compound; space group; method; result
Zr3Rh2PtZn3; P-62m; r²SCAN; "C11 214 GPa; C12 138 GPa; C13 134 GPa; C33 172 GPa; C44 58.6 GPa"
VFe11Si4; R-3m; r²SCAN; Fermi-level density of states 0.57 per eV per atom